CaZnO2 [P-4m2]
functional: GGA-PBEsol
a-axis lattice constant: 3.819 angstrom
cell length c: 3.538 angstrom

HfZrSi2O8 [I-4m2], antimony atom occupying a silicon lattice site (SbSi) (site 2 of 2), 25% Sb
functional: GGA-PBEsol
a-axis lattice constant: 6.626 angstrom
cell length c: 6.176 angstrom
mean dopant-site bond length (CN = 4): 1.987 angstrom
relative change in volume per atom: 4.494 %

rutile GeO2 [P42/mnm], antimony atom occupying a germanium lattice site (SbGe), under -2% of biaxial strain in the (001) plane, 1 in 8
functional: GGA-PBE
a-axis lattice constant: 4.396 angstrom
cell length c: 3.055 angstrom
mean dopant-site bond length (CN = 6): 2.002 angstrom
relative change in volume per atom: 3.563 %

ZrSnS4 [P3m1], indium atom occupying a tin lattice site (InSn), 1 in 4
functional: r²SCAN+D3(BJ)
a-axis lattice constant: 3.673 angstrom
cell length c: 11.67 angstrom
mean dopant-site bond length (CN = 6): 2.611 angstrom
relative change in volume per atom: -1.006 %

beta-GaAlO3
functional: GGA-PBEsol
a-axis lattice constant: 12.11 angstrom
b: 3.000 angstrom
cell length c: 5.718 angstrom

ScInGa2O6 [P-3m1]
functional: GGA-PBEsol
a-axis lattice constant: 3.308 angstrom
cell length c: 11.87 angstrom

TiVZn6 [P4/mmm]
functional: GGA-PBE
a-axis lattice constant: 3.866 angstrom
cell length c: 7.738 angstrom
volumetric mass density: 7.051 g/cm³
mean nearest-neighbour distance: 2.711 angstrom
mean interatomic distance between titanium and its 12 nearest neighbouring atoms: 2.756 angstrom

Ti [Fm-3m], substitutional hafnium (HfTi), 1 in 27
functional: GGA-PBE
a-axis lattice constant: 4.124 angstrom
mean dopant-site bond length (CN = 12): 2.951 angstrom
relative change in volume per atom: 1.145 %